crystal, symmetry, case, functional, remark, result
Cu3Au-type InPt₃, -, relaxed using the r2SCAN functional, LAK, -, areal ballistic conductance for transport normal to the (001) plane 0.767 ×10¹⁵ S/m²; areal ballistic conductance for transport normal to the (110) plane 0.757 ×10¹⁵ S/m²; areal ballistic conductance for transport normal to the (111) plane 0.769 ×10¹⁵ S/m²
cubic Laves phase Al2Lu, Fd-3m, -, RPBE, not checked against measurements, "areal ballistic conductance for transport normal to the (001) plane 0.524 ×10¹⁵ S/m²; areal ballistic conductance for transport normal to the (110) plane 0.539 ×10¹⁵ S/m²; areal ballistic conductance for transport normal to the (111) plane 0.545 ×10¹⁵ S/m²; mean ballistic G/A, averaged over all planes 0.537 ×10¹⁵ S/m²"
YRu3B2, P6/mmm, r2SCAN structure, PBEsol, -, areal ballistic conductance for transport normal to the (0001) plane 0.749 ×10¹⁵ S/m²; areal ballistic conductance for transport normal to the (101̄0) plane 0.578 ×10¹⁵ S/m²; areal ballistic conductance for transport normal to the (112̄0) plane 0.576 ×10¹⁵ S/m²; areal ballistic conductance for transport normal to the (101̄1) plane 0.727 ×10¹⁵ S/m²
YHg3, P63/mmc, r2SCAN structure, PBEsol, -, areal ballistic conductance for transport normal to the (0001) plane 0.522 ×10¹⁵ S/m²; areal ballistic conductance for transport normal to the (101̄0) plane 0.537 ×10¹⁵ S/m²; areal ballistic conductance for transport normal to the (112̄0) plane 0.554 ×10¹⁵ S/m²; areal ballistic conductance for transport normal to the (101̄1) plane 0.542 ×10¹⁵ S/m²
Lu₃Ru, Pnma, "geometry optimized at the r²SCAN level, axis convention c < a < b", r²SCAN with spin–orbit coupling, -, areal ballistic conductance for transport normal to the (111) plane 0.174 ×10¹⁵ S/m²
SrZn₂, Imma, "r2SCAN cell and atomic positions, with b > c > a", HSE06, -, areal ballistic conductance for transport normal to the (111) plane 0.394 ×10¹⁵ S/m²
In₄NiSr, Cmcm, "r2SCAN cell and atomic positions, with b > c > a", r²SCAN with spin–orbit coupling, -, areal ballistic conductance for transport normal to the (001) plane 0.418 ×10¹⁵ S/m²; areal ballistic conductance for transport normal to the (100) plane 0.547 ×10¹⁵ S/m²; areal ballistic conductance for transport normal to the (010) plane 0.356 ×10¹⁵ S/m²; areal ballistic conductance for transport normal to the (110) plane 0.539 ×10¹⁵ S/m²; areal ballistic conductance for transport normal to the (101) plane 0.517 ×10¹⁵ S/m²; areal ballistic conductance for transport normal to the (011) plane 0.422 ×10¹⁵ S/m²
ζ′-Au₅Sn, -, relaxed using the r2SCAN functional, HSE06, -, areal ballistic conductance for transport normal to the (0001) plane 0.471 ×10¹⁵ S/m²; areal ballistic conductance for transport normal to the (101̄0) plane 0.640 ×10¹⁵ S/m²; areal ballistic conductance for transport normal to the (112̄0) plane 0.635 ×10¹⁵ S/m²; areal ballistic conductance for transport normal to the (101̄1) plane 0.617 ×10¹⁵ S/m²
insizwaite (platinum dibismuthide), -, relaxed using the r2SCAN functional, HSE06, "without dispersion, so weakly bound layers or chains may lie too far apart", areal ballistic conductance for transport normal to the (001) plane 0.245 ×10¹⁵ S/m²; areal ballistic conductance for transport normal to the (110) plane 0.241 ×10¹⁵ S/m²; areal ballistic conductance for transport normal to the (111) plane 0.239 ×10¹⁵ S/m²
D019 Ir₃W, -, relaxed using the r2SCAN functional, r2SCAN, -, areal ballistic conductance for transport normal to the (0001) plane 0.736 ×10¹⁵ S/m²; areal ballistic conductance for transport normal to the (101̄0) plane 0.647 ×10¹⁵ S/m²; areal ballistic conductance for transport normal to the (112̄0) plane 0.641 ×10¹⁵ S/m²; areal ballistic conductance for transport normal to the (101̄1) plane 0.775 ×10¹⁵ S/m²
θ-tantalum nitride, P6̄m2, relaxed using the r2SCAN functional, HSE06, "its Fermi surface is small, so slight doping could change this greatly", areal ballistic conductance for transport normal to the (0001) plane 0.0177 ×10¹⁵ S/m²; areal ballistic conductance for transport normal to the (101̄0) plane 0.0283 ×10¹⁵ S/m²; areal ballistic conductance for transport normal to the (112̄0) plane 0.0283 ×10¹⁵ S/m²; areal ballistic conductance for transport normal to the (101̄1) plane 0.0244 ×10¹⁵ S/m²
Ca (calcium), Im3̄m, -, r²SCAN with spin–orbit coupling, not checked against measurements; the lattice has imaginary phonons at 295 K in one or more functionals, "areal ballistic conductance for transport normal to the (001) plane 0.698 ×10¹⁵ S/m²; areal ballistic conductance for transport normal to the (110) plane 0.682 ×10¹⁵ S/m²; areal ballistic conductance for transport normal to the (111) plane 0.657 ×10¹⁵ S/m²; mean ballistic G/A, averaged over all planes 0.683 ×10¹⁵ S/m²"